DFT results

We ran r2SCAN on vacancy-mediated scandium diffusion in RhAl (rhodium aluminide) (Pm-3m) (replacing rhodium, with a rhodium-site vacancy as its partner) (remark: this method missed its lab check; may not be converged with the cell's size; an upper bound) and found that its activation energy of diffusion at a fixed vacancy concentration is 3.55 eV.
We ran r2SCAN on vacancy-mediated silicon diffusion in HfB₂ (hafnium diboride) (P6/mmm) (replacing hafnium, with a hafnium-site vacancy as its partner) (remark: this method missed its lab check; may not be converged with the cell's size) and found that its activation energy of diffusion at a fixed vacancy concentration is 3.63 eV.